DFT results

orthorhombic TbNiGa4 intermetallic in Cmcm
functional: r2SCAN
real dielectric function ε_1(633 nm): -3.2
Im(ε) at 633 nm: 27

monoclinic Zn7Ga5 intermetallic in C2/m
functional: r2SCAN
real dielectric function ε_1(633 nm): -40
Im(ε) at 633 nm: 33

tetragonal BaRhAgSn2 intermetallic in I-4m2
functional: r2SCAN
real dielectric function ε_1(633 nm): 0.47
Im(ε) at 633 nm: 9.0

orthorhombic terbium platinum silicide (TbPt2Si) in Pnma
functional: r2SCAN
real dielectric function ε_1(633 nm): 6.7
Im(ε) at 633 nm: 21